Simulation summary

ordered In0.2Ga0.4Al0.4N in Cm, monoclinic
functional: r²SCAN
volume per atom: 11.7 Å³ per atom